Computed values

Formula	System	Theory	Remark	Outward normal displacement Δz of HF at 139.16 fs [Å]	Outward normal displacement Δz of HF at 165.68 fs [Å]
β-Si$_3$N$_4$(0001) with 6.0 NH$_2$ and 6.0 NH per nm², after adding 1.3 HF per nm²	recoil ejection of HF from the surface, 1.511 eV recoil of HF as a whole along the outward surface normal, no covalent bonds to the surface, F 0.94 Å below the highest atom, 1.50 nm² cell, 0 K, single trajectory	r2SCAN molecular dynamics	may be off, as the trajectory didn't conserve energy well	3.52	4.00